Simulation summary

We ran PBEsol+DMFT on RuPtO4 [P21/c] and found that its maximum long-time d-shell magnetic moment in the paramagnetic phase is 1.011 μ_B, its maximum instantaneous local moment of a d shell is 1.734 μ_B and its QP mass enhancement is 2.516.